r2SCAN+rVV10 gives Li2RuBr6 [R-3] a calculated energy band gap of 0.00 eV.
r2SCAN meta-GGA predicts that ZrNbAl4 [P6/mmm] (remark: doubtful: the cell and its end members may not have kept one structure) has a mixing energy relative to NbAl2 and ZrAl2 in the P6/mmm structure of 42.41 meV/atom.